Computed values

Q: What does PBEsol give for randomly placed Ru atoms on Zr sites in ZrN [Fm-3m] (12.0 per 100 lattice sites, or 24% of the Zr sites)?
A: The d_min(Ru–Ru) is 2.66 Å, the closest Ru···Zr contact is 2.61 Å, the closest Ru···N contact is 1.94 Å, the d_min(Zr–Zr) is 2.94 Å, the closest Zr···N contact is 2.03 Å and the d_min(N–N) is 2.63 Å.